When a parallel bilayer of MoSi2N4 in AbBcBbA AbBcBbA stacking (under a vertical pressure of 1 GPa, sites lettered from the bottom, anions in capitals) is calculated with DFT-LDA (remark: not checked against measurements), the energy (enthalpy) relative to AbBcBbA BcCaCcB stacking is 66.16 meV per unit cell and the interlayer spacing between the facing atomic planes is 3.394 Å.